Calculated properties

Formula  Space group  observed  Functional  Result
BaAl$_{2}$TeO$_{6}$  #15  -  r2SCAN meta-GGA  ⟨q$_{Bader}$⟩(Ba) 1.61 e; ⟨q$_{Bader}$⟩(Al) 2.56 e; ⟨q$_{Bader}$⟩(Te) 2.46 e; ⟨q$_{Bader}$⟩(O) -1.53 e
Mn$_{3}$S$_{4}$  #227  -  r2SCAN meta-GGA  unscreened plasma energy of the conduction electrons 1.95 eV; energy of the lowest-lying plasmon 19.75 eV; solar absorptance at zero transmittance 66 %; daylight transmission at 10 nm thickness 56 %; average interband ε₂ between 800 and 2500 nm 10
La3Ga5GeO14  P321  -  r2SCAN meta-GGA  shear modulus μ 50.6 GPa; Young modulus 136 GPa; Poisson's ratio ν 0.35; calculated density 5.93 g/cm3; incompressibility K 146 GPa; elastic anisotropy (universal index) 0.61
TlSO₂Cl  P2₁, #4  -  r²SCAN+rVV10  computed bandgap 2.8 eV
Ba$_{3}$SrPt$_{2}$O$_{9}$  #164  -  r2SCAN meta-GGA  E$_{form}$ -1.9 eV per atom
Y$_{6}$Bi$_{5}$Te  #12  -  r²SCAN+rVV10  zz component of the Te electric-field-gradient tensor in its principal axis system -0.34 ×10²¹ V/m²; EFG asymmetry parameter η at the Te site 0.82
SrLaIn  #194  -  r2SCAN meta-GGA  nearest-neighbour La–In distance 3.29 Å; NN Sr–Sr separation 3.70 Å
MgSn$_{3}$  #139  -  r2SCAN meta-GGA  optical absorption per unit volume of a small spherical particle in water between 400 and 700 nm 4.6 μm²/μm³; optical absorption per unit volume of a small spherical particle in water between 700 and 1350 nm 1.6 μm²/μm³
Co2Ti3P6TeO24  R3  -  HSE06 hybrid DFT  computed bandgap 1.7 eV
Al3Te4  R-3m  -  r²SCAN+rVV10  E$_{form}$ -0.4 eV per atom
TiCrAlC  #186  -  r2SCAN meta-GGA  Ti 3d partial density of states at the Fermi level per eV per Ti atom 0.61; Cr 3d partial density of states at the Fermi level per eV per Cr atom 0.79; Al 3p partial density of states at the Fermi level per eV per Al atom 0.12; C 2p partial density of states at the Fermi level per eV per C atom 0.063
SrPdZnGa$_{2}$  #119  -  r2SCAN meta-GGA  E$_{form}$ -0.6 eV per atom
Ni3Mn3S8  R-3m  -  r2SCAN meta-GGA  single-crystal elastic constant C11 126 GPa; single-crystal elastic constant C12 43.4 GPa; single-crystal elastic constant C13 44.3 GPa; single-crystal elastic constant C33 150 GPa; single-crystal elastic constant C44 36.2 GPa; single-crystal elastic constant C14 7.0 GPa
La$_{2}$NiGa$_{7}$  #99  -  r2SCAN meta-GGA  B$_{0}$ 83 GPa
BaSrYWO$_{6}$  #3  -  r²SCAN+U  magnetic polarization J 0.080 T
AlCr5Se8  F-43m  -  r2SCAN meta-GGA  magnetic polarization J 0.67 T
Ti$_{2}$NbGe$_{2}$  #127  -  r2SCAN meta-GGA  average volume per atom 16 Å³ per atom
Cs$_{4}$OsO$_{4}$  #87  -  r2SCAN meta-GGA  magnetic moment per atom 0.0 μ_B/atom
CsHg2  Imma  -  r2SCAN meta-GGA  real part of the dielectric function at 633 nm 3.5; imaginary part of the dielectric constant at a wavelength of 633 nm 3.4
Fe3Pd4Cu  I4/mmm  -  r2SCAN meta-GGA  reflectance at a wavelength of 450 nm 60 %; reflectance at a wavelength of 550 nm 61 %; reflectance at a wavelength of 633 nm 62 %; reflectance at a wavelength of 650 nm 62 %
AlCrMoO$_{6}$  #102  -  r²SCAN+U  size of the Cr NMR quadrupolar coupling C$_{Q}$ 0.617 MHz; maximum chromium nuclear quadrupole resonance (NQR) frequency 0.322 MHz; zz component of the Mo electric-field-gradient tensor in its principal axis system -3.03 ×10²¹ V/m²; EFG asymmetry parameter η at the Mo site 0.69; size of the Mo NMR quadrupolar coupling C$_{Q}$ 1.61 MHz; maximum molybdenum nuclear quadrupole resonance (NQR) frequency 0.449 MHz
Fr$_{2}$NiH$_{6}$  #225  -  HSE06 hybrid DFT  computed min. direct gap 4.49 eV; computed energy gap including spin-orbit interaction 4.34 eV; computed direct band gap with SOC 4.34 eV
Ca$_{2}$Bi$_{10}$O$_{17}$  #1  -  r²SCAN+rVV10  effective hole mass 3° away from the [110] direction 6.5 m₀; effective hole mass 19° away from the [1$\bar{1}$0] direction 8.6 m₀; hole mass 18° off the ab-plane normal 22 m₀
MnFe2GeH  P4/mmm  -  r2SCAN meta-GGA  nearest-neighbour Fe–H distance 1.85 Å; nearest-neighbour Mn–H distance 1.90 Å; nearest-neighbour Mn–Ge distance 2.62 Å
CsNiUSe3  Cmcm  -  r²SCAN+rVV10  ⟨q$_{Bader}$⟩(Cs) 0.80 e; ⟨q$_{Bader}$⟩(Ni) 0.31 e; ⟨q$_{Bader}$⟩(U) 1.89 e; ⟨q$_{Bader}$⟩(Se) -1.00 e
Cs$_{2}$OsO$_{5}$  #42  -  HSE06 hybrid DFT  computed bandgap 3.1 eV
Zr$_{2}$Mn$_{5}$AlB$_{2}$  #127  -  r2SCAN meta-GGA  size of the Al NMR quadrupolar coupling C$_{Q}$ 2.49 MHz; maximum aluminum nuclear quadrupole resonance (NQR) frequency 0.747 MHz; zz component of the B electric-field-gradient tensor in its principal axis system -0.41 ×10²¹ V/m²; EFG asymmetry parameter η at the B site 0.05; size of the B NMR quadrupolar coupling C$_{Q}$ 0.402 MHz; maximum boron nuclear quadrupole resonance (NQR) frequency 0.201 MHz
Hf$_{3}$PdZn$_{2}$  #99  -  r2SCAN meta-GGA  single-crystal elastic constant C11 182 GPa; single-crystal elastic constant C12 102 GPa; single-crystal elastic constant C13 111 GPa; single-crystal elastic constant C33 171 GPa; single-crystal elastic constant C44 85.1 GPa; single-crystal elastic constant C66 86.0 GPa
AgBiCr$_{2}$O$_{8}$  #164  -  HSE06 hybrid DFT  computed bandgap 3.0 eV
MnN2S2  P-1  -  r²SCAN+rVV10  m$_{e}$* along a 0.50 m₀; m$_{e}$* (⊥ ac) 4.8 m₀
ZnMn2O4  Cm  ZnMn2O4 (I41/amd): bulk modulus = 197 GPa  r²SCAN+U  B$_{0}$ 171 GPa
Cs$_{2}$CuI$_{2}$Cl$_{4}$  #139  -  r²SCAN+rVV10  number of 3p electrons per chlorine atom in filled states 5.6; centroid of the occupied Cl 3p PDOS (E$_{VBM}$ = 0) -2.19 eV